{"formula": "HfPtSi", "sg": "F-43m", "xc": "r²SCAN", "energy above hull (E_hull) [meV atom⁻¹]": 54, "E_coh per atom [eV per atom]": 6.68, "ρ_calc [g/cm3]": 11.92, "SOC-corrected formation energy [eV per atom]": -1.116}
{"formula": "C13H15Fe2O6PS2", "sg": "P-1", "xc": "r2SCAN+rVV10", "Fe 3d PDOS per atom integrated over occupied states": 6.9, "normalized first moment of the occupied Fe 3d projected density of states about the VBM [eV]": -1.69, "H 1s PDOS per atom integrated over occupied states": 0.6, "normalized first moment of the occupied H 1s projected density of states about the VBM [eV]": -5.23, "C 2p PDOS per atom integrated over occupied states": 2.7, "normalized first moment of the occupied C 2p projected density of states about the VBM [eV]": -5.33}
{"formula": "VFe11Si4", "sg": "R-3m", "xc": "r²SCAN", "C11 [GPa]": 315, "C12 [GPa]": 105, "C13 [GPa]": 74.7, "C33 [GPa]": 393, "C44 [GPa]": 72.0, "C14 [GPa]": 50.3}
{"formula": "Cu5P", "sg": "Cmmm", "xc": "r²SCAN", "width of the energy range where the principal components of Re ε differ in sign [eV]": 0.00, "average interband dielectric loss factor ε″ over the 800–2500 nm band": 25}
{"formula": "ZrTe2Br5", "sg": "C2/m", "xc": "r2SCAN+rVV10", "shortest Zr–Br bond length [angstrom]": 2.53, "shortest Te–Te bond length [angstrom]": 2.71}
{"formula": "CaNi3Ge2", "sg": "P6/mmm", "xc": "r²SCAN", "real part of the dielectric function at 633 nm": -4.7, "imaginary part of the dielectric function at 633 nm": 12}
{"formula": "V2WGe6", "sg": "C222", "xc": "r²SCAN", "C44 [GPa]": 116, "C55 [GPa]": 121, "C66 [GPa]": 113}
{"formula": "(NH4)2NaRh(NO2)6", "sg": "Fm-3", "xc": "HSE06", "calculated energy gap [eV]": 4.48}
{"formula": "Sn2OClF", "sg": "Cmme", "xc": "HSE06", "calculated energy gap [eV]": 2.69}
{"formula": "Hf2Mn", "sg": "C2/m", "xc": "r²SCAN", "average volume of hafnium atoms by Bader partitioning [Å³]": 19.5, "average volume of manganese atoms by Bader partitioning [Å³]": 20.3}
{"formula": "Sr3Fe2ScO9", "sg": "P-3m1", "xc": "r2SCAN+U", "cell volume per atom [Å^3/atom]": 11.8}
{"formula": "Co3Ni2Pt2", "sg": "C2/m", "xc": "r²SCAN", "formation energy [eV per atom]": -0.08}